First-principles data

interstitial H near the interface of SiO2 on the polar faces of GaN, GaN side of interface 2, 4.8 Å in, N face (000-1) against SiO2, bonds to 1 N when q = +1, to 3 Ga when q = -1 by HSE (remark: one site in one model; one charge is only metastable; this method missed its lab check) → transition level above valence band of GaN (+1/0) 3.80 eV, transition level below conduction band of GaN (+1/0) -0.59 eV, transition level above valence band of amorphous SiO2 (+1/0) 4.87 eV, transition level below conduction band of amorphous SiO2 (+1/0) 2.60 eV